DFT results

crystal, symmetry, functional, calculated band gap [eV]
Na6TeO6, #148, HSE06 hybrid DFT, 3.7
InGeTe3, #162, HSE06 hybrid DFT, 1.1
U2CeRb2Se6, #12, HSE06 hybrid DFT, 0.8
TlPtP2O8, #148, HSE06 hybrid DFT, 0.0